DFT (PBEsol) run on trigonal Ti₄Al₂CN(101̄0) surface (No. 164), thickness t = 7.8 Å finished: D(E) averaged from about 0.2 eV below to about 0.2 eV above E_F = 0.730 states/eV per atom
WC run on rocksalt TiN(110) surface, thickness t = 8.9 Å finished: D(E) averaged from about 0.2 eV below to about 0.2 eV above E_F = 0.383 states/eV per atom
RPBE run on PdSe2 (Pa-3), (001) surface, 6.1 Å film finished: D(E) averaged from about 0.2 eV below to about 0.2 eV above E_F = 0.241 states/eV per atom
AM05 run on PdSe (P63/mmc) finished: D(E) averaged from about 0.2 eV below to about 0.2 eV above E_F = 0.461 states/eV per atom, mean Fermi speed = 4.856 10⁵ m/s
DFT (PBE) run on CoNiSi4 (P4/nmm), (100) surface, 3.8 Å film finished: D(E) averaged from about 0.2 eV below to about 0.2 eV above E_F = 0.462 states/eV per atom
DFT (PBE) run on orthorhombic WMo (No. 65) finished: D(E) averaged from about 0.2 eV below to about 0.2 eV above E_F = 0.536 states/eV per atom, mean Fermi speed = 7.713 10⁵ m/s
DFT (PBE) run on bcc In(111) surface, thickness t = 14.3 Å (remark: doubtful) finished: D(E) averaged from about 0.2 eV below to about 0.2 eV above E_F = 0.430 states/eV per atom
DFT (PBEsol) run on monoclinic Ti₆CN₅(100) surface (No. 12), thickness t = 13.6 Å finished: D(E) averaged from about 0.2 eV below to about 0.2 eV above E_F = 0.394 states/eV per atom
DFT (PBEsol) run on Li3Mg2, (110) film, about 9 Å thick finished: D(E) averaged from about 0.2 eV below to about 0.2 eV above E_F = 0.552 states/eV per atom
DFT (PBEsol) run on Ti2CrN3 (Immm), (010) surface, 8.3 Å film finished: D(E) averaged from about 0.2 eV below to about 0.2 eV above E_F = 0.391 states/eV per atom, spin polarisation near the Fermi level = -20.43 %, largest local magnetic moment (spin contribution) = 2.165 Bohr magnetons
DFT (PBEsol) run on orthorhombic PdGe(001) surface, thickness t = 6.2 Å finished: D(E) averaged from about 0.2 eV below to about 0.2 eV above E_F = 0.470 states/eV per atom
WC run on NiAg3 (Pm-3m) (remark: doubtful) finished: D(E) averaged from about 0.2 eV below to about 0.2 eV above E_F = 0.565 states/eV per atom
DFT (PBE) run on trigonal Si₂CGe (No. 156) finished: D(E) averaged from about 0.2 eV below to about 0.2 eV above E_F = 0.130 states/eV per atom
DFT (PBEsol) run on B2 TmZn finished: D(E) averaged from about 0.2 eV below to about 0.2 eV above E_F = 5.516 states/eV per atom, mean Fermi speed = 0.640 10⁵ m/s, spin polarisation near the Fermi level = -90.02 %, largest local magnetic moment (spin contribution) = 1.311 Bohr magnetons
r2SCAN meta-GGA run on 3R-TaS₂, freestanding sheet, 2 ML finished: D(E) averaged from about 0.2 eV below to about 0.2 eV above E_F = 0.717 states/eV per atom
revPBE run on Au (Fm-3m), (111) surface, 7.1 Å film (remark: doubtful) finished: D(E) averaged from about 0.2 eV below to about 0.2 eV above E_F = 0.310 states/eV per atom
r2SCAN meta-GGA run on orthorhombic NbWSi₄(100) surface (No. 65), thickness t = 4.6 Å (remark: doubtful) finished: D(E) averaged from about 0.2 eV below to about 0.2 eV above E_F = 0.625 states/eV per atom
DFT (PBEsol) run on tetragonal LaOs₂Si₂ (No. 139) finished: D(E) averaged from about 0.2 eV below to about 0.2 eV above E_F = 0.509 states/eV per atom
r2SCAN+rVV10 run on TiVSi4 (P2/c), (001) surface, 4.1 Å film finished: D(E) averaged from about 0.2 eV below to about 0.2 eV above E_F = 0.638 states/eV per atom
WC run on orthorhombic Co₂NiSi₆ (No. 71) finished: D(E) averaged from about 0.2 eV below to about 0.2 eV above E_F = 0.209 states/eV per atom
DFT (PBEsol) run on trigonal CrMn₃Te₄ (No. 164) (remark: not the ground state; doubtful) finished: D(E) averaged from about 0.2 eV below to about 0.2 eV above E_F = 0.891 states/eV per atom, spin polarisation near the Fermi level = -19.91 %
DFT (PBEsol) run on monoclinic CoNiSi₂(001) surface (No. 4), thickness t = 8.8 Å finished: D(E) averaged from about 0.2 eV below to about 0.2 eV above E_F = 0.497 states/eV per atom
r2SCAN meta-GGA run on orthorhombic ZnAsS(010) surface (No. 62), thickness t = 5.5 Å finished: D(E) averaged from about 0.2 eV below to about 0.2 eV above E_F = 0.348 states/eV per atom
r2SCAN meta-GGA run on NiAs-type VP (No. 194) finished: D(E) averaged from about 0.2 eV below to about 0.2 eV above E_F = 0.619 states/eV per atom
RPBE run on InTe, (001) film, about 9 Å thick, with Cd for the outermost In finished: D(E) averaged from about 0.2 eV below to about 0.2 eV above E_F = 0.379 states/eV per atom
r2SCAN+rVV10 run on monoclinic TiIrSi₂(001) surface (No. 11), thickness t = 18.1 Å finished: D(E) averaged from about 0.2 eV below to about 0.2 eV above E_F = 0.479 states/eV per atom
DFT (PBE) run on RhCo (R-3m) finished: D(E) averaged from about 0.2 eV below to about 0.2 eV above E_F = 1.261 states/eV per atom, mean Fermi speed = 3.470 10⁵ m/s, spin polarisation near the Fermi level = -12.70 %, largest local magnetic moment (spin contribution) = 1.702 Bohr magnetons
PW91 run on tetragonal SnP(100) surface, thickness t = 5.7 Å finished: D(E) averaged from about 0.2 eV below to about 0.2 eV above E_F = 0.673 states/eV per atom
DFT-LDA run on rhombohedral W₃Mn(0001) surface (No. 166), thickness t = 5.3 Å finished: D(E) averaged from about 0.2 eV below to about 0.2 eV above E_F = 0.853 states/eV per atom, spin polarisation near the Fermi level = 7.04 %, largest local magnetic moment (spin contribution) = 2.213 Bohr magnetons
DFT-LDA run on tetragonal AlCu(110) surface (No. 123), thickness t = 4.0 Å finished: D(E) averaged from about 0.2 eV below to about 0.2 eV above E_F = 0.354 states/eV per atom
DFT (PBE) run on orthorhombic Hf₂TiN₃(010) surface (No. 71), thickness t = 4.5 Å finished: D(E) averaged from about 0.2 eV below to about 0.2 eV above E_F = 0.562 states/eV per atom
DFT-LDA run on IrNiSi2 (Pmn21), (100) surface, 5.2 Å film finished: D(E) averaged from about 0.2 eV below to about 0.2 eV above E_F = 0.452 states/eV per atom